{"formula": "VCrO3", "sg": "R-3", "case": "transition: Néel", "xc": "r²SCAN+U fit to orders, Monte Carlo", "Néel temperature from energy mapping [K]": 143, "experiment": "VCrO3 (phase not stated): Néel temperature = 163 K (approximate)"}
{"formula": "Cr4NbW2O14", "sg": "P42nm", "case": "transition: Néel", "xc": "r²SCAN+U fit to orders, Monte Carlo", "Néel temperature from energy mapping [K]": 82}
{"formula": "LiFeO4", "sg": "P42/n", "case": "transition: Néel", "xc": "r²SCAN+U fit to orders, Monte Carlo", "Néel temperature from energy mapping [K]": 232}
{"formula": "RuXeF7", "sg": "P21/c", "case": "transition: Néel", "xc": "r²SCAN+rVV10 fit to orders, Monte Carlo", "Néel temperature from energy mapping [K]": 3.0}
{"formula": "V3O4", "sg": "I41md", "case": "transition: Néel", "xc": "r²SCAN+U fit to orders, Monte Carlo", "Néel temperature from energy mapping [K]": 280}
{"formula": "VO", "sg": "Pmmn", "case": "transition: Néel", "xc": "r²SCAN+U fit to orders, Monte Carlo", "Néel temperature from energy mapping [K]": 730}
{"formula": "α-NiS", "sg": "P63/mmc", "case": "transition: Néel", "xc": "r²SCAN fit to orders, Monte Carlo", "Néel temperature from energy mapping [K]": 937, "experiment": "Néel temperature = 263 K (first-order transition)"}